Crystal; Symmetry; Case; Theory; Remark; Result
VW; Cmmm; (001) surface; r²SCAN; -; surface formation energy 3.16 J/m2
ZnSc3N; Pm-3m; -; r²SCAN; -; average volume per atom 16.9 Å3/atom
Ba12Si3O5(100) surface; Ia-3d; -; r²SCAN; on the first side of (100), with the saddle 0.14 eV below the gas; dissociative adsorption barrier of gas-phase H2 (r2SCAN) 0 eV
In2CuAgTe4; I-42m; -; r2SCAN+rVV10; -; "calculated density 6.00 g/cc; E_hull (compound itself excluded from the hull) 4 meV atom⁻¹; cohesive energy 3.15 eV atom⁻¹"
Al5Ir3; C2/c; -; r²SCAN; -; mean E_vac for a set of vacancies 1.18 eV
ZnLaSbO; P4/nmm; -; r2SCAN+rVV10; -; bulk modulus K 69 GPa
Li2CdSnTe4; I-4; (112) surface; r2SCAN+rVV10; -; surface formation energy 0.45 J/m2
LaAl3Ge3; R-3; -; r2SCAN+rVV10; -; bulk modulus K 65 GPa
Ti2Si(111) surface; I4/mcm; -; PBEsol; -; surface formation energy 2.53 J/m2
MgCu2GeSe4; Pmn21; -; HSE06; -; magnetic moment 0.00 μB per atom
NiHf4Ge4(010) surface; Pnma; spin-paired calculation; PBEsol; -; electron work function 4.61 eV
Nb4SrO6; P4/mmm; Al_i center; r²SCAN; -; "Eb of one added Al atom -2.21 eV; intercalation voltage for one added Al atom -0.74 V; lattice volume expansion due to a single aluminum interstitial 11.8 Å^3; ΔM_tot of the cell on adding one Al atom 0.00 μB"
Ag2CaSe2; P-3m1; -; r2SCAN+rVV10; -; bulk modulus K 60 GPa
GdNiSO7H3; Pnma; -; r2SCAN+U; -; formation energy per atom -1.91 eV atom⁻¹
Ga2SbP; P-4m2; (112) surface; r²SCAN; -; surface formation energy 0.59 J/m2
NdCu2Mn5O12; Immm; (110) surface; r²SCAN; -; surface formation energy 1.30 J/m2